[LAK on r2SCAN geometries] amorphous In-Zn-O with In:Zn = 1:5, Zn atom (bonded to 4 O at 1.91 to 2.03 Å), defect-free quenched configuration #2 (remark: such values missed their lab check; a learned potential made the glass; the sign means little, as η is near 1): ⁶⁷Zn quadrupolar coupling constant C_Q = 18.7 MHz
[HSE06 on r2SCAN geometries] reduced-density amorphous InGaZnO₄ (ρ = 5.53 g cm⁻³), Zn atom (bonded to 4 O at 1.89 to 2.10 Å), defect-free quenched configuration #7 (remark: such values missed their lab check; a learned potential made the glass): ⁶⁷Zn quadrupolar coupling constant C_Q = -20.1 MHz
[LAK on r2SCAN geometries] amorphous oxide with a metal composition of In:Ga:Zn = 1:1:4, Zn atom (bonded to 4 O at 1.96 to 2.07 Å), defect-free quenched configuration #1 (remark: such values missed their lab check; a learned potential made the glass): ⁶⁷Zn quadrupolar coupling constant C_Q = 30.8 MHz
[LAK on r2SCAN geometries] amorphous oxide with a metal composition of In:Ga:Zn = 5:1:3, Zn atom (with a share of the trapped electrons; neighbours O at 1.97, 1.97 and 2.03 Å; nearest metal In at 2.56 Å; 4.59 Å from the defect) at interstitial H (charge -1; as a hydroxyl; nearest metals Zn at 2.7 Å, In at 2.8 Å, In at 2.8 Å, In at 2.8 Å and Zn at 2.9 Å) (remark: such values missed their lab check; a learned potential made the glass; it may ionize in a larger cell; metals trap two of the electrons, and in HSE06 such forms are almost never as stable as charge +1; includes a lasting rearrangement of the glass): ⁶⁷Zn quadrupolar coupling constant C_Q = 18.4 MHz, electric field gradient asymmetry parameter = 0.07
[HSE06 on r2SCAN geometries] amorphous In-Ga-Zn oxide (In:Ga:Zn = 5:1:6), Zn atom (bonded to 5 O; 3.06 Å from the defect) at interstitial H (charge -1; as a hydroxyl; nearest metals In at 2.2 Å, Zn at 2.4 Å, Zn at 2.5 Å, In at 2.5 Å and In at 2.9 Å) (remark: such values missed their lab check; a learned potential made the glass; metals trap two of the electrons, and in HSE06 such forms are almost never as stable as charge +1; includes a lasting rearrangement of the glass): ⁶⁷Zn quadrupolar coupling constant C_Q = 12.8 MHz
[HSE06 on r2SCAN geometries] amorphous In-Zn-O with In:Zn = 1:3, Zn atom (bonded to 5 O; 3.33 Å from the defect) at interstitial H (charge -1; as a hydroxyl; nearest metals Zn at 2.3 Å, Zn at 2.4 Å, Zn at 2.5 Å, Zn at 2.7 Å and Zn at 2.9 Å) (remark: such values missed their lab check; a learned potential made the glass; it may ionize in a larger cell; metals trap two of the electrons, and in HSE06 such forms are almost never as stable as charge +1; includes a lasting rearrangement of the glass): ⁶⁷Zn quadrupolar coupling constant C_Q = 26.8 MHz
[r²SCAN] amorphous In-Zn oxide (In:Zn = 1:2), Zn atom (bonded to 4 O; 3.72 Å from the defect) at interstitial H (charge -1; as a hydroxyl; nearest metals Zn at 2.5 Å, Zn at 2.5 Å, In at 2.5 Å, Zn at 2.6 Å and Zn at 2.8 Å) (remark: such values missed their lab check; a learned potential made the glass; metals trap two of the electrons, and in HSE06 such forms are almost never as stable as charge +1): ⁶⁷Zn quadrupolar coupling constant C_Q = 13.1 MHz, electric field gradient asymmetry parameter = 0.88
[LAK on r2SCAN geometries] amorphous Ga-Zn-O with Ga:Zn = 1:5, Zn atom (bonded to 4 O at 1.95 to 2.04 Å), defect-free quenched configuration #1 (remark: such values missed their lab check; a learned potential made the glass): ⁶⁷Zn quadrupolar coupling constant C_Q = 15.1 MHz
[LAK on r2SCAN geometries] amorphous In-Zn-O with In:Zn = 1:1, Zn atom (bonded to 4 O; 1.72 Å from the defect) at an O vacancy (charge 0; the missing O was bonded to 1 In and 3 Zn; nearest metals Zn at 1.5 Å, Zn at 1.7 Å, Zn at 1.7 Å, Zn at 2.7 Å and In at 3.0 Å) (remark: such values missed their lab check; a learned potential made the glass; it may ionize in a larger cell; includes a lasting rearrangement of the glass): ⁶⁷Zn quadrupolar coupling constant C_Q = 31.0 MHz
[HSE06 on r2SCAN geometries] amorphous oxide with a metal composition of In:Ga:Zn = 3:1:1, Zn atom (bonded to 4 O at 1.91 to 2.07 Å), defect-free quenched configuration #1 (remark: such values missed their lab check; a learned potential made the glass; the sign means little, as η is near 1): ⁶⁷Zn quadrupolar coupling constant C_Q = -25.8 MHz
[HSE06 on r2SCAN geometries] amorphous oxide with a metal composition of In:Ga:Zn = 3:1:2, Zn atom (bonded to 4 O; 2.32 Å from the defect) at interstitial H (charge +1; as a hydroxyl; nearest metals Zn at 2.3 Å, Zn at 2.4 Å, In at 2.6 Å, In at 2.6 Å and In at 2.8 Å) (remark: such values missed their lab check; a learned potential made the glass): ⁶⁷Zn quadrupolar coupling constant C_Q = -12.9 MHz
[r²SCAN] amorphous oxide with a metal composition of In:Ga:Zn = 1:3:2, Zn atom (bonded to 4 O; 3.46 Å from the defect) at an O vacancy holding one H (charge -1; as H on metal; the missing O was bonded to 2 Ga and 1 Zn; nearest metals Zn at 1.2 Å, Ga at 1.8 Å, Ga at 2.2 Å, Zn at 3.1 Å and Zn at 3.6 Å) (remark: such values missed their lab check; a learned potential made the glass; metals trap two of the electrons, and in HSE06 such forms are almost never as stable as charge +1; includes a lasting rearrangement of the glass): ⁶⁷Zn quadrupolar coupling constant C_Q = -19.3 MHz, electric field gradient asymmetry parameter = 0.73
[r²SCAN] amorphous oxide with a metal composition of In:Ga:Zn = 4:2:3, Zn atom (bonded to 4 O; 3.19 Å from the defect) at an O vacancy holding one H (charge -1; as H on metal; the missing O was bonded to 2 In and 2 Zn; nearest metals Zn at 1.8 Å, Zn at 1.9 Å, In at 2.1 Å, In at 2.5 Å and Zn at 3.6 Å) (remark: such values missed their lab check; a learned potential made the glass; it may ionize in a larger cell; metals trap two of the electrons, and in HSE06 such forms are almost never as stable as charge +1; the sign means little, as η is near 1): ⁶⁷Zn quadrupolar coupling constant C_Q = 18.5 MHz, electric field gradient asymmetry parameter = 0.91
[HSE06 on r2SCAN geometries] amorphous oxide with a metal composition of In:Ga:Zn = 1:3:6, Zn atom (bonded to 4 O; 3.75 Å from the defect) at an O vacancy holding one H (charge +1; as H on metal; the missing O was bonded to 2 Ga and 2 Zn; nearest metals Ga at 1.9 Å, Zn at 2.1 Å, Zn at 2.5 Å, Ga at 3.0 Å and Zn at 3.1 Å) (remark: such values missed their lab check; a learned potential made the glass): ⁶⁷Zn quadrupolar coupling constant C_Q = 26.1 MHz
[HSE06 on r2SCAN geometries] amorphous Ga-Zn-O with Ga:Zn = 1:1, Zn atom (bonded to 4 O; 3.66 Å from the defect) at an O vacancy (charge 0; the missing O was bonded to 2 Ga and 1 Zn; nearest metals Zn at 1.6 Å, Ga at 1.6 Å, Ga at 2.7 Å, Zn at 3.7 Å and Ga at 3.7 Å) (remark: such values missed their lab check; a learned potential made the glass): ⁶⁷Zn quadrupolar coupling constant C_Q = 13.3 MHz
[LAK on r2SCAN geometries] amorphous oxide with a metal composition of In:Ga:Zn = 2:1:2, Zn atom (bonded to 4 O at 1.87 to 2.13 Å), defect-free quenched configuration #2 (remark: such values missed their lab check; a learned potential made the glass): ⁶⁷Zn quadrupolar coupling constant C_Q = -30.4 MHz